Computed values

| Formula | System | Method | Remark | EB(F 1s) (adsorbate-free surface E_vac = 0, calibrated to one experimental line) [eV] |
|---|---|---|---|---|
| a-HfO2 (6.7 F/nm²) | F atom (bonded to Hf of the surface) of reacted ClF3 (split into ClF2 (on Hf) and F (on Hf)), coverage 0.84 × 10¹⁴ cm⁻² | HSE06 ΔSCF on r2SCAN+rVV10 geometries | its lab check passed, but had no case like this; one small patch, and a learned potential made the glass; the surface is metastable, as it has a lower form; other products may be lower | 689.64 |
| hydroxylated monoclinic ZrO2 (-111) facet with 4.5 μ-OH groups per nm² | F atom (bonded to C, and to Zr of the surface) of intact adsorbed CHF3, coverage 0.75 × 10¹⁴ cm⁻² | r2SCAN ΔSCF on r2SCAN+rVV10 geometries | its lab check passed, but had no case like this | 693.29 |
| amorphous SiO2 with 4.1 Si-CH3 groups/nm² | F atom (bonded to Si of the surface) of adsorbed atomic F, coverage 0.69 × 10¹⁴ cm⁻² | PBEsol ΔSCF on r2SCAN+rVV10 geometries | its lab check passed, but had no case like this; one small patch, and a learned potential made the glass; at best metastable, as a reacted form is lower | 690.62 |
| fluorinated wurtzite ZnO(10-10) slab, 11.9 F per nm² | F atom (bonded to 2 Zn of the surface; one of 3 alike) of reacted NF3 (split into NO (with O from the slab, with no bond to the surface) and 3 × F (on Zn)), coverage 0.75 × 10¹⁴ cm⁻² | PBEsol ΔSCF on r2SCAN+rVV10 geometries | its lab check passed, but had no case like this; the surface is metastable, as it has a lower form; other products may be lower | 691.18 |